First-principles data

Formula, Space group, Case, Method, Cleaving energy [J m⁻²]
o-SiP, -, "nanosheet, 2 layers", PBE+D3(BJ), 0.38
LiGaCl4, "C2/m, monoclinic", "nanosheet, 2 layers", PBE+D3(BJ), 0.20